DFT results

a (210)-oriented Be1 Si1 Ti1 surface [Pnma] was studied in DFT-r2SCAN, where its work function equals 4.5 eV.